Simulation summary

Calculations on Ni1 Sc2 Si1 [Amm2] with r2SCAN+rVV10 yield a spectral bandwidth of optical hyperbolicity of 0.33 eV, a CIELAB chroma C*ab of 6, a perceptual lightness L* of 77, a CIE a* of 3, a b* value of 5 and a smallest principal plasma frequency ħω_p of 1.38 eV.

Calculations on Ga3 O7 V1 [R3m] with an optimally tuned hybrid (PBE-based) yield a tuned fraction of short-range exact exchange of 26.4 % and a spread Ω of the Wannier function used in the optimal tuning of 0.94 Å².

With r²SCAN, we obtain for Ca2Nb2O7 [P-1] a modulus of rigidity of 29 GPa and a modulus of elasticity in tension of 76 GPa.

Calculations on Zr3Co8Ga [R3m] with r2SCAN+DMFT at 600 K with a fixed double counting, paramagnetic, with an assumed rate for phonons (remark: with mostly assumed scattering) yield a DMFT resistivity at 600 K of 99 μΩ·cm and a thermoelectric power calculated within DMFT at 600 K of -10.1 μV/K.